Crystal & Symmetry & Case & Functional & Remark & Theoretical gap between filled and empty levels [eV] \\
\hline
Fe3NbLi4O12 & P2 & Mn substitutional on Fe (site 2 of 3), 1 in 6 & DFT (PBEsol) & not the ground state & 0.024 \\
PdBaTe & P6_3/mmc & Sr substitutional on Ba, 1 in 8 & r2SCAN meta-GGA & - & 0.196 \\